trigonal W3Mo2C2P3 (space group #156), Ta replacing Mo (site 2 of 2), 16.7% Ta doping | PBEsol | density of states within about 0.4 eV of the Fermi level 0.347 states/eV per atom
tetragonal NaSnBi2 (space group #123) | PBEsol | density of states within about 0.4 eV of the Fermi level 0.482 states/eV per atom
trigonal VMoSTe3 (space group #156) | LDA | density of states within about 0.4 eV of the Fermi level 0.454 states/eV per atom | spin polarisation near the Fermi level -12.85 % | largest spin moment on one atom 0.664 μB
PbGe3 (space group P-4m2) | r2SCAN | density of states within about 0.4 eV of the Fermi level 0.116 states/eV per atom